Calculated properties

[DFT (r2SCAN)] Ag₂CuSO₃F₄ (100) [P1] (remark: may be polar): γ_surf = 0.3 J m-2
[r2SCAN+rVV10] Bi₂InO₂S₂Cl [I4mm]: volume = 19 Å³/atom
[DFT (r2SCAN)] FeCoAl₂ [P2/m]: max. atomic moment = 2.05 μ_B, saturation magnetisation μ_0M_s = 0.00 T, spin polarization ratio at the Fermi energy (absolute value) = 0.00 %, lowest energy among non-FM spin configurations, referenced to FM = -9 meV per magnetic atom
[DFT (r2SCAN)] In₃WO₆ [P-1]: ρ_calc = 7.22 g cm⁻³, energy above the convex hull of competing phases = 31 meV atom⁻¹, atomization energy per atom = 5.06 eV atom⁻¹
[r2SCAN+rVV10] Mg₂Si₂Te₅S [P2]: volume = 32 Å³/atom
[r2SCAN, by a search for non-collinear orders] CaMnIrO₆ [P-31c]: M_tot (noncollinear) = 0.00 μB per formula unit
[r2SCAN+U] Cu₂Co₂O₃ [Amm2]: volume = 12 Å³/atom
[r2SCAN+rVV10] CuInZrTe₄ [P3m1]: ρ_calc = 6.03 g cm⁻³, energy above the convex hull of competing phases = 47 meV atom⁻¹, atomization energy per atom = 3.85 eV atom⁻¹, total DOS at the Fermi energy = 0.30 per eV per atom
[r2SCAN+rVV10] Ni3AgAs3 [Imma]: volume = 15 Å³/atom
[DFT (r2SCAN)] KCuHfS₃ [Cmcm]: formation energy = -1.5 eV atom⁻¹
[r2SCAN+rVV10] La2ZnNiS6 [P21/c]: formation energy = -1.5 eV atom⁻¹
[DFT-PBEsol] PdBe₂ [Fd-3m]: volume = 10 Å³/atom
[r2SCAN+rVV10] Cs₂Sn₂Se₃ (201) [P2₁3] (remark: perhaps lowered by a distortion): γ_surf = 0.2 J m-2
[r2SCAN+rVV10] BaGa₂BiAs [P2₁/m]: G-modulus = 29 GPa, modulus of elasticity = 73 GPa
[DFT (r2SCAN)] LaYMo2N6 [Pc]: formation energy = -1.1 eV atom⁻¹
[r2SCAN+rVV10] NiSn₂Te₃ [P4/mmm]: formation energy = 0.0 eV atom⁻¹
[DFT (r2SCAN)] Mo₃Si₄N₉ [P-6m2]: ρ_calc = 5.25 g cm⁻³, energy above the convex hull of competing phases = 16 meV atom⁻¹, atomization energy per atom = 5.92 eV atom⁻¹, total DOS at the Fermi energy = 0.07 per eV per atom
[r2SCAN+rVV10] Ge₂Si₃Se₅ [C2/m]: volume = 27 Å³/atom
[DFT (r2SCAN)] Ti₂NbGa [Fm-3m]: volume = 16 Å³/atom
[DFT (r2SCAN)] Ti₂MnC₂H (112) [P4/nmm]: WF = 3.6 eV
[DFT (r2SCAN)] Ti₂Ta₅Mn [Pn-3m]: total magnetic moment per atom = 0.0 μ_B/atom
[r2SCAN+U] V₂O₃ (vanadium sesquioxide) [P-1]: formation energy = -2.5 eV atom⁻¹ [measured: V2O3 (R-3c): formation enthalpy -1228 kJ/mol (298 K)]
[DFT (r2SCAN)] Zr₂VB₂ [P4/mbm]: volume = 14 Å³/atom
[r2SCAN+rVV10] InAlNbSe₅ [Pc]: total magnetic moment per atom = 0.0 μ_B/atom